Calculated properties

We ran LDA on GaSbO4 (gallium antimonate) (C2/m) (remark: doubtful: it includes the strain energy of another functional's geometry) and found that its energy of formation is -1.78 eV/atom.
We ran PBEsol on a neutral Te vacancy (site 2 of 2) in HgZnTe2 (C222) (24-atom cell, from the pure elements) (remark: doubtful: it relaxed to a cell whose proportions differ from the given one's by over 8%) and found that its defect formation energy is 1.94 eV.
When the (100) face of HfLa4As5 (I4) (slab thickness = 14.1 Å) is calculated with PBEsol, the density of states within about 0.2 eV of the Fermi level is 0.254 states/eV per atom.
When Sn3NiRh2La3 (P-62m) is calculated with vdW-DF3-opt2, the density of states within about 0.2 eV of the Fermi level is 0.596 states/eV per atom.
When In2Al3P3Sb2 (Imm2) is calculated with PET-OMat-S (machine-learned potential), the energy of formation is -0.29 eV/atom.
When the (100) face of SnMnTl2Te4 (I-42m) (slab thickness = 12.6 Å) is calculated with PBEsol (remark: not the ground state), the electron affinity is 4.60 eV.
We ran HSE06 on the (10-11) surface of ScPd3Au3 (R-3) (11.8 Å film) and found that its computed band gap is 0.00 eV.
We ran HISS on Ag2Au2La (I4/mmm) and found that its density of states within about 0.2 eV of the Fermi level is 0.317 states/eV per atom.
When the (11-20) face of VTi2WC4 (R3m) (slab thickness = 7.5 Å) is calculated with SOGGA, the work function is 4.04 eV.
When Au substituting for Rh in In5RhCe (P4/mmm) (1 out of 4) is calculated with PBEsol, the substitution energy is 0.66 eV.
When ordered Cs0.2K0.8H (C2/m) is calculated with PBEsol (remark: without LO-TO splitting), the top optical phonon is 752 cm-1.
When a neutral vacancy on the Zn sublattice (site 3 of 4) in Zn8RhMg3 (Cm) (36 atoms/cell) is calculated with SG4 (remark: doubtful: a label or description may not fit the structure that was computed), the density of states within about 0.4 eV of the Fermi level is 0.274 states/eV per atom.
We ran HSE03 on a neutral Na vacancy (site 2 of 2) in Na2YInI6 (R3) (30-atom cell) and found that its computed widest gap near the Fermi level is 2.120 eV, its computed gap between filled and empty levels is 0.350 eV, its net spin moment of the cell is 1 μB and its largest spin moment on one atom is 0.341 μB.
When a neutral vacancy on the Ru sublattice (site 3 of 4) in Co2Ru4NbTa (Pmm2) (32 atoms per supercell, pure elements as reference) is calculated with r2SCAN+rVV10, the defect formation energy is 2.56 eV.
When the (100) face of Ga2Ni3Ba (P-1) (slab thickness = 8.2 Å) is calculated with vdW-DF, the density of states within about 0.2 eV of the Fermi level is 0.668 states/eV per atom.
We ran r2SCAN+rVV10 on Nb2CoRh (C2/m) and found that its volume is 14.8 Å³/atom.
When Co substituting for As in famatinite-type Cu3AsSe4 (1 out of 4) is calculated with PBEsol, the density of states within about 0.4 eV of the Fermi level is 0.471 states/eV per atom, the spin polarisation near the Fermi level is 0.16 %, the net spin moment of the cell is 0.747 μB and the largest spin moment on one atom is 0.737 μB.
We ran r2SCAN on a neutral K vacancy in KMgBi (P4/nmm) (24-atom cell, from the pure elements) and found that its defect formation energy is 1.90 eV.
We ran rev-vdW-DF2 on the (0001) face of Ir3Sc4 (R-3m) (slab thickness = 21.9 Å) and found that its computed band gap is 0.00 eV.
When Bi substituting for Sn in Sn2HfBa3O9 (P-3m1) (25% Bi doping) is calculated with r2SCAN, the lattice constant a is 5.918 Å, the lattice constant c is 7.265 Å, the mean distance from the doped site to its 6 nearest neighbours is 2.189 Å and the change in volume per atom is 3.087 %.
When Cu2BSe3 (Cmc21) is calculated with BEEF-vdW, the density of states within about 0.4 eV of the Fermi level is 0.542 states/eV per atom.
We ran PET-OMat-S+D3(BJ) (machine-learned potential) on HfVSnS6 (Cm) and found that its shear modulus (Hill average) is 26.38 GPa, its Young's modulus (Hill average) is 65.15 GPa and its Poisson's ratio (Hill average) is 0.235.
We ran HSEsol on PtAgF6 (R-3) and found that its density of states within about 0.4 eV of the Fermi level is 0.573 states/eV per atom.
When Sb substituting for Ge in YRu2Ge2 (I4/mmm) (1 in 10) is calculated with r2SCAN+SOC, the substitution energy is 0.58 eV.